DFT results

1. indium gallium oxide (amorphous, 1 In per 2 Ga), O atom (bonded to 1 In and 2 Ga; to 1 In and 3 Ga without the defect; 3.33 Å from the defect) at an O vacancy holding one H (charge -1; as H on metal; the missing O was bonded to 2 In and 1 Ga; nearest metals In at 1.6 Å, Ga at 1.8 Å, In at 2.5 Å, Ga at 3.1 Å and Ga at 3.3 Å): HSE06 on r²SCAN geometries (remark: such values missed their lab check; a learned potential made the glass; metals trap two of the electrons, and in HSE06 such forms are almost never as stable as charge +1) quadrupole coupling C_Q of ¹⁷O 3.55 MHz
2. amorphous In2O3 (a-In2O3), O atom (bonded to 4 In; 2.51 Å from the defect) at interstitial H (charge -1; as H on metal; nearest metals In at 1.9 Å, In at 2.0 Å, In at 2.8 Å, In at 3.3 Å and In at 3.6 Å): HSE06 on r²SCAN geometries (remark: such values missed their lab check; a learned potential made the glass; usually not the lowest form at this charge) quadrupole coupling C_Q of ¹⁷O 3.01 MHz
3. amorphous InGaZnO4 (cooled at 270 K/ps), O atom (bonded to 2 In, 1 Ga and 1 Zn; to 2 In and 1 Ga without the defect; 3.73 Å from the defect) at an O vacancy with one H 4.0 Å away (charge +1; as H on metal; the missing O was bonded to 1 In and 2 Zn; the metals nearest to the vacant site are Zn at 1.8 Å, In at 2.2 Å, Zn at 2.3 Å, In at 2.8 Å and Ga at 3.1 Å): LAK on r²SCAN geometries (remark: such values missed their lab check; a learned potential made the glass; includes a lasting rearrangement of the glass) quadrupole coupling C_Q of ¹⁷O 4.84 MHz
4. indium gallium oxide (amorphous, 1 In per 5 Ga), O atom (bonded to 3 Ga at 1.84 to 1.90 Å), quenched sample no. 6, free of defects: r²SCAN with semicore states (remark: such values missed their lab check; a learned potential made the glass) quadrupole coupling C_Q of ¹⁷O 5.98 MHz
5. indium zinc oxide (amorphous, 1 In per 1 Zn), O atom (bonded to 3 In; 3.54 Å from the defect) at an O vacancy with one H 2.0 Å away (charge -1; as H on metal; the missing O was bonded to 3 In and 1 Zn; the metals nearest to the vacant site are Zn at 1.5 Å, In at 2.0 Å, In at 2.3 Å, In at 2.8 Å and In at 3.0 Å): HSE06 on r²SCAN geometries (remark: such values missed their lab check; a learned potential made the glass; it may ionize in a larger cell; metals trap two of the electrons, and in HSE06 such forms are almost never as stable as charge +1) quadrupole coupling C_Q of ¹⁷O 4.84 MHz
6. gallium zinc oxide (amorphous, 2 Ga per 1 Zn), O atom (bonded to 2 Ga and 1 Zn at 1.82 to 1.97 Å) (the higher in coupling of 2 such), quenched sample no. 8, free of defects: LAK on r²SCAN geometries (remark: such values missed their lab check; a learned potential made the glass) quadrupole coupling C_Q of ¹⁷O 5.56 MHz
7. amorphous In-Zn oxide (In:Zn = 1:5), O atom (bonded to 2 In and 2 Zn; 3.24 Å from the defect) at an O vacancy (charge +2; the missing O was bonded to 1 In and 3 Zn; nearest metals Zn at 2.4 Å, Zn at 2.5 Å, Zn at 2.7 Å, Zn at 3.1 Å and In at 3.1 Å): r²SCAN (remark: such values missed their lab check; a learned potential made the glass; includes a lasting rearrangement of the glass) quadrupole coupling C_Q of ¹⁷O 3.83 MHz, field-gradient asymmetry η 0.55
8. gallium zinc oxide (amorphous, 5 Ga per 1 Zn), O atom (bonded to 3 Ga at 1.84 to 1.95 Å), quenched sample no. 3, free of defects: r²SCAN with semicore states (remark: such values missed their lab check; a learned potential made the glass) quadrupole coupling C_Q of ¹⁷O 6.15 MHz